First-principles data

Bi4La2Zn [P-4m2, No. 115] by r2SCAN+rVV10 => colour CIELAB (L*) 74, colour CIELAB (a*) 0.00, colour CIELAB (b*) -3, colour CIELAB (C*) 3
BCa2Pt6Zn [R-3m, No. 166] by r2SCAN meta-GGA => colour CIELAB (L*) 78, colour CIELAB (a*) 3, colour CIELAB (b*) -1, colour CIELAB (C*) 3
LaPt2CuZn [I-4m2] by r2SCAN meta-GGA => colour CIELAB (L*) 74, colour CIELAB (a*) 2, colour CIELAB (b*) -2, colour CIELAB (C*) 3
Chevrel-phase Mo3S4 by r2SCAN meta-GGA => colour CIELAB (L*) 70, colour CIELAB (a*) 1, colour CIELAB (b*) -1, colour CIELAB (C*) 1
C5Y3 [P4/mmm, No. 123] by r2SCAN meta-GGA => colour CIELAB (L*) 71, colour CIELAB (a*) -1, colour CIELAB (b*) 24, colour CIELAB (C*) 24
Ag3Sr4Zn [Pmm2, No. 25] by r2SCAN meta-GGA => colour CIELAB (L*) 84, colour CIELAB (a*) -1, colour CIELAB (b*) 5, colour CIELAB (C*) 5
Zn5Al2 [P4/mbm] by r2SCAN meta-GGA => colour CIELAB (L*) 94, colour CIELAB (a*) 0.00, colour CIELAB (b*) 0.00, colour CIELAB (C*) 1
Cu3PtY2 [Pmm2, No. 25] by r2SCAN meta-GGA => colour CIELAB (L*) 76, colour CIELAB (a*) 9, colour CIELAB (b*) 0.00, colour CIELAB (C*) 9
Ta2PtAl [Immm] by r2SCAN meta-GGA => colour CIELAB (L*) 78, colour CIELAB (a*) 2, colour CIELAB (b*) -1, colour CIELAB (C*) 3
Au2GaAl [R3m] by r2SCAN meta-GGA => colour CIELAB (L*) 90, colour CIELAB (a*) 0.00, colour CIELAB (b*) 4, colour CIELAB (C*) 4
AuSn2Zr [P4/nmm, No. 129] by r2SCAN meta-GGA => colour CIELAB (L*) 82, colour CIELAB (a*) -1, colour CIELAB (b*) 3, colour CIELAB (C*) 3
AlMnTa6 [Pm-3, No. 200] by r2SCAN meta-GGA => colour CIELAB (L*) 84, colour CIELAB (a*) 0.00, colour CIELAB (b*) 5, colour CIELAB (C*) 5
PtRhZr6 [I4/mmm, No. 139] by r2SCAN meta-GGA => colour CIELAB (L*) 84, colour CIELAB (a*) 1, colour CIELAB (b*) 8, colour CIELAB (C*) 8
AuHfRh2 [P4/mmm, No. 123] by r2SCAN meta-GGA => colour CIELAB (L*) 79, colour CIELAB (a*) -2, colour CIELAB (b*) -4, colour CIELAB (C*) 4
Ta4MoMn [P4/mmm] by r2SCAN meta-GGA => colour CIELAB (L*) 81, colour CIELAB (a*) 0.00, colour CIELAB (b*) 1, colour CIELAB (C*) 1
IrPdZr4 [P4/mcc, No. 124] by r2SCAN meta-GGA => colour CIELAB (L*) 81, colour CIELAB (a*) 1, colour CIELAB (b*) 7, colour CIELAB (C*) 7
CuFe3 [Cmmm, No. 65] by r2SCAN meta-GGA => colour CIELAB (L*) 79, colour CIELAB (a*) 1, colour CIELAB (b*) 6, colour CIELAB (C*) 6
Al2NiPt [P4/mmm, No. 123] by r2SCAN meta-GGA => colour CIELAB (L*) 71, colour CIELAB (a*) -3, colour CIELAB (b*) -3, colour CIELAB (C*) 5
Sc2HfC2 [R-3m] by r2SCAN meta-GGA => colour CIELAB (L*) 66, colour CIELAB (a*) 1, colour CIELAB (b*) -5, colour CIELAB (C*) 5
B2Fe2Tm [I4/mmm, No. 139] by r2SCAN meta-GGA => colour CIELAB (L*) 78, colour CIELAB (a*) -2, colour CIELAB (b*) 4, colour CIELAB (C*) 4
Cu5InGe [P4/mmm] by r2SCAN meta-GGA => colour CIELAB (L*) 82, colour CIELAB (a*) 7, colour CIELAB (b*) 9, colour CIELAB (C*) 12
SrAu2GaAl [P4/nmm] by r2SCAN meta-GGA => colour CIELAB (L*) 84, colour CIELAB (a*) -3, colour CIELAB (b*) -1, colour CIELAB (C*) 3
LaP3Ru4 [P4/mmm, No. 123] by r2SCAN meta-GGA => colour CIELAB (L*) 73, colour CIELAB (a*) -1, colour CIELAB (b*) -2, colour CIELAB (C*) 2
Pt2W [Cmcm, No. 63] by r2SCAN meta-GGA => colour CIELAB (L*) 80, colour CIELAB (a*) -1, colour CIELAB (b*) -3, colour CIELAB (C*) 3